DFT results

GLLB-SC predicts that HfO8Ti2Zr (space group Pmmm) has a calculated band gap Eg of 3.88 eV.
HSE06 predicts that the (11-20) face of delafossite CuLaO2 (film 9.6 angstroms in thickness) has a calculated band gap Eg of 3.25 eV.